Simulation summary

PET-MAD-S 1.6 (machine-learned potential) run on Ti3WAl2 [P4/mmm] finished: volume = 16.1 Å³/atom
r²SCAN run on GaAl4PN4 [P1] finished: electron effective mass = 0.38 m_e
vdW-DF2 run on ordered SiS0.5Te1.5 [Cm] finished: electron effective mass = 0.60 m_e
r²SCAN run on zinc fluorotitanate (ZnTiF6) [C2/m] finished: computed smallest direct gap = 4.686 eV